When trigonal Hg2Cd4S3Se3 (space group P3m1) (+0.8% biaxial strain in the (0001) plane) is calculated with GW (G₀W₀@r2SCAN), the theoretical band gap is 0.78 eV.